Simulation summary

* Na4IrO4 (I4/m), (001) facet, 4.7 Å slab: SevenNet-l3i5 (machine-learned potential) E_surf 0.4 J m⁻²
* Zr3NbC4 (R-3m), V_Zr (q = 0) (site 2 of 2), 32-atom supercell, referenced to the pure elements: r²SCAN+rVV10 (remark: doubtful: it includes the strain energy of another functional's geometry) energy of formation 9.5 eV